Computed values

formula, symmetry, case, theory, remark, E_f [eV]
Y2GeSiO7, Cm, "neutral missing yttrium atom, 33-atom cell, μ_i = μ_i(pure element)", GGA-PBEsol, doubtful: it includes the strain energy of another functional's geometry, 14.7
hexagonal molybdenum disilicide, -, "neutral missing molybdenum atom, Si-rich limit, 27-atom supercell", GGA-PBE, -, 1.6
Ti2SiGe, Pmmm, "neutral Ti vacancy (site 1 of 2), 32-atom cell, from the pure elements", GGA-PBE, -, 1.9
VFeCoSi, F-43m, "neutral cobalt antisite on the iron site, 32-atom cell, μ_i = μ_i(pure element)", PET-OMat-S (machine-learned potential), -, 0.1
GaAl5Sb6, Pm, "neutral gallium antisite on the antimony site (site 3 of 6), 24-atom cell, μ_i = μ_i(pure element)", SevenNet-l3i5 (machine-learned potential), -, 1.0
YSc2In2N5, R3m, "neutral missing nitrogen atom (next to 3 In and 3 Sc), 30-atom cell, μ_i = μ_i(pure element)", vdW-DF-cx, doubtful: it includes the strain energy of another functional's geometry, 2.7
Sn2SiGe3, P3m1, "neutral native germanium interstitial, 24-atom cell, μ_i = μ_i(pure element)", SevenNet-l3i5 (machine-learned potential), -, 2.2
InGaAl2O6, R3, "neutral indium antisite on the gallium site, 40-atom cell, μ_i = μ_i(pure element)", GGA-PBEsol, -, 1.1
spinel CdIn2O4, Fd-3m, "neutral O vacancy, 28-atom cell, from the pure elements", AM05, doubtful: it includes the strain energy of another functional's geometry, 3.7
YSc4Al2N7, Cm, "neutral yttrium antisite on the scandium site (site 2 of 4), 42-atom cell, μ_i = μ_i(pure element)", GGA-PBE, doubtful: it includes the strain energy of another functional's geometry, 0.9
Mo2SSe2Te, P3m1, "neutral interstitial fluorine, 24-atom cell, μ_i = μ_i(pure element)", PET-MAD-S 1.6+D3(BJ) (machine-learned potential), -, -1.2
Si8CGe7, P1, "neutral missing silicon atom (site 4 of 4), 32-atom cell, μ_i = μ_i(pure element)", r2SCAN meta-GGA, -, 2.6